DFT results

CaAlPO in P63mc
functional: r2SCAN
me*: 0.35 m_e

NaICl in P1
functional: PBEsol
remark: doubtful
me*: 0.72 m_e

AlInCaCl₆ in P312
functional: HISS
me*: 0.88 m_e

Ga₂ZnS₂Te₂ in P1
functional: PBEsol+U
me*: 0.16 m_e